Calculated properties

## Si-I, (Zn_Si + Co_i) complex, charge -1, spin 1, about C3v symmetry, nucleus: Si with 4 Si at 2.34 to 2.39 Å and 1 Co at 2.48 Å, 2.48 Å from the atom with the most spin, mean of 3 alike
DFT-HSE06 results
remark: the isotropic part lacks core polarization
A_iso(²⁹Si): -5.55 MHz
b(²⁹Si) (A∥ = a + 2b): -0.58 MHz

## zinc-blende SiGe in F-43m, Ga on Si's site next to Ga on Si's site, an ordered alloy, charge -1, spin 1/2, about C2v symmetry, nucleus: Si with 4 Ge at 2.37 to 2.41 Å, 2.37 Å from the atom with the most spin, mean of 2 alike
DD-PBE0 on HSE06 geometries results
remark: the cell is far too small for this state; the isotropic part lacks core polarization
A_iso(²⁹Si): 4.07 MHz
b(²⁹Si) (A∥ = a + 2b): -1.00 MHz

## 4H-SiC, substitutional vanadium impurity at the Si site complexed with an interstitial F atom, 4H polytype, charge -1, spin 1/2, on the hexagonal site of Si, about Cs symmetry, nucleus: Si with 4 C at 1.84 to 1.89 Å, 3.11 Å from the atom with the most spin, mean of 2 alike
DFT-HSE06 results
remark: a mean over unlike nuclei or directions; the isotropic part lacks core polarization
A_iso(²⁹Si): -16.8 MHz
b(²⁹Si) (A∥ = a + 2b): -1.00 MHz

## beta-Si3N4 in P6_3/m, (P_Si + Ti_Si) complex, charge -2, spin 1/2, about C1 symmetry, nucleus: Si with 4 N at 1.67 to 1.75 Å, 3.1 Å from the atom with the most spin
PBEsol on HSE06 geometries results
remark: the isotropic part lacks core polarization
A_iso(²⁹Si): -17.2 MHz
b(²⁹Si) (A∥ = a + 2b): -1.16 MHz